Simulation summary

* monoclinic ZrO2 (P21/c), Cl on O's site next to Nb on Zr's site, charge -1, spin 1/2, on the O site with 3 Zr at a mean 2.09 Å, about C1 symmetry, nucleus: Zr with 6 O at 2.03 to 2.26 Å and 1 Cl at 2.61 Å, 3.62 Å from the atom with the most spin: HSE06 (remark: not checked against measurements; the sign means little, as η is near 1) quadrupole interaction constant eQV_zz/h for zirconium-91 -36.3 MHz, electric field gradient asymmetry parameter 0.94